Simulation summary

Within the study of a defect (r2SCAN, against HSE06's band edges), Cu on Al's site in ScAl3N4 in Cm is found to have a defect formation energy at mid-gap under the most favorable growth conditions of 3.20 eV.
Within the study of a defect (r2SCAN, against HSE06's band edges), Al_i in trizirconium tetranitride (Zr3N4) in Pnma is found to have a defect formation energy at mid-gap under the most favorable growth conditions of 2.27 eV and a formation energy of the interstitial with the Fermi level at midgap, referenced to the pure element of -0.20 eV.